Simulation summary

amorphous InGaZnO₄ with a low mass density of 4.75 g cm⁻³, O atom (bonded to 1 In and 2 Ga at 1.83 to 2.19 Å), undefected host, quenched structure no. 4; r2SCAN with semicore states (remark: such values missed their lab check; a learned potential made the glass); ¹⁷O quadrupolar coupling constant C_Q -5.37 MHz